First-principles data

1. Rb2TeBr4I2 (C2/m): MACE-MPA-0 (machine-learned potential) enthalpy of formation -1.14 eV/atom